First-principles data

According to PBE, a neutral As-on-Ga antisite (site 4 of 5) in Ga5PAs4 [Cm] (30-atom cell) has a mean outward shift of the defect site's first shell of neighbours of 0.120 Å and a largest shift of a host atom of 0.153 Å.